Computed values

When MoWS2Se2 [#8] (-0.8% [010] uniaxial strain) is calculated with PET-MAD-S 1.6+D3(BJ) (machine-learned potential), the mean atomic volume is 19.2 Å3/atom.
We ran PBE on Sc3InN4 [P-43m] and found that its min. optical phonon freq. at Γ (imag. as negative) is 155.9 cm⁻¹.
We ran PBE on Ni3Pt3Fe2 [#65] and found that its DOS within ~0.2 eV of E_F is 0.831 states/eV per atom, its spin polarization ratio near the Fermi energy is -55.83 % and its largest single-site spin moment (m_max) is 3.110 μB.
When Pb4C3Ge [P-4m2] (+2% biaxial strain in the (001) plane) is calculated with r2SCAN (remark: doubtful), the E_strain is 5.370 meV atom⁻¹.
We ran mBJ on GeSi2O6 [C2] (+0.8% uniaxial strain along [001]) and found that its calculated band gap is 6.84 eV.
When HgGe4S5 [#139] is calculated with vdW-DF-C09, the mean atomic volume is 19.9 Å3/atom.
We ran PBE on Sn2LaKO6 [#38] (under biaxial strain of -2% in the (010) plane) and found that its maximum distance from K to its first-shell neighbors is 3.071 Å and its ε_zz (z normal to the (010) plane) is 1.447 %.
We ran LDA on SbBN2 [#51] and found that its DOS within ~0.2 eV of E_F is 0.459 states/eV per atom.